Computed values

| formula | space group | case | functional | electronic density of states near the Fermi level (within about 0.4 eV) [states/eV per atom] |
|---|---|---|---|---|
| In6Al7 | R-3m | - | optB88-vdW | 0.416 |
| Ru2Al3 | I4/mmm | Ag substituting for Ru, 1 in 10 | HSEsol | 0.160 |